Computed values

LDA run on ordered TiIn0.8Al0.2 (space group #123), (101) surface plane, slab thickness = 11.6 Å finished: density of states within about 0.2 eV of the Fermi level = 0.961 states/eV per atom
optB86b-vdW run on Mg3IrAu2 (space group #123), (110) surface plane, slab thickness = 4.4 Å finished: density of states within about 0.2 eV of the Fermi level = 0.673 states/eV per atom
PBEsol run on TiNiP (space group Pnma), (001) surface, 10.3 Å film finished: density of states within about 0.2 eV of the Fermi level = 0.906 states/eV per atom
HSE06 run on VRu3Ge2 (space group #123), (101) surface plane, slab thickness = 8.5 Å finished: density of states within about 0.2 eV of the Fermi level = 0.390 states/eV per atom, spin polarisation near the Fermi level = 10.03 %, largest spin moment on one atom = 0.789 μB
PBEsol run on sodium nickel dioxide (NaNiO2) (space group #59), (010) surface plane, slab thickness = 11.3 Å finished: density of states within about 0.2 eV of the Fermi level = 0.270 states/eV per atom
HISS run on D022 MoNi3 finished: density of states within about 0.2 eV of the Fermi level = 0.496 states/eV per atom, mean Fermi velocity = 4.872 10⁵ m/s
HSE06 run on Pd3Cu (space group #194), (0001) surface plane, slab thickness = 6.7 Å (remark: doubtful) finished: density of states within about 0.2 eV of the Fermi level = 0.562 states/eV per atom
PBEsol run on MoNiCu2 (space group #99), (110) surface plane, slab thickness = 3.7 Å finished: density of states within about 0.2 eV of the Fermi level = 0.675 states/eV per atom
HSE06 run on CsCl-type OsAl finished: density of states within about 0.2 eV of the Fermi level = 0.560 states/eV per atom, mean Fermi velocity = 8.009 10⁵ m/s
r2SCAN run on TaNbWSi6 (space group #42), (110) surface plane, slab thickness = 8.0 Å finished: density of states within about 0.2 eV of the Fermi level = 0.393 states/eV per atom
BEEF-vdW run on Ir2Ni8Zn (space group #12), (100) surface plane, slab thickness = 12.2 Å finished: density of states within about 0.2 eV of the Fermi level = 1.463 states/eV per atom, spin polarisation near the Fermi level = -35.79 %, largest spin moment on one atom = 1.030 μB
PBEsol run on Ca3PdIn3Ge2 (space group #189) finished: density of states within about 0.2 eV of the Fermi level = 0.257 states/eV per atom, shear modulus (Hill average) = 40.36 GPa, Young's modulus (Hill average) = 99.59 GPa, elastic constant C11 = 108.7 GPa, elastic constant C12 = 35.09 GPa, elastic constant C13 = 43.21 GPa
LDA run on ScPt2Zn (space group #123), (110) surface plane, slab thickness = 9.3 Å finished: density of states within about 0.2 eV of the Fermi level = 0.332 states/eV per atom
r2SCAN run on LaNiCuGa (space group R3m), (11-20) surface, 10.5 Å film finished: density of states within about 0.2 eV of the Fermi level = 0.764 states/eV per atom
r2SCAN run on V2O3 (space group C2/m), (100) surface, 9.9 Å film finished: density of states within about 0.2 eV of the Fermi level = 0.487 states/eV per atom
r2SCAN run on TiPtAu (space group #129), (101) surface plane, slab thickness = 9.3 Å finished: density of states within about 0.2 eV of the Fermi level = 0.640 states/eV per atom